Calculated properties

film of largely disordered Ca₃Ni on HfO₂ by DFT-r2SCAN (remark: a learned potential made the glass; this method failed its lab check) → effective work function 3.412 eV
film of crystalline Cr₃W on Al₂O₃, interfacial oxygen 7 nm⁻² by DFT-r2SCAN (remark: a learned potential made the glass; this method failed its lab check) → effective work function 4.899 eV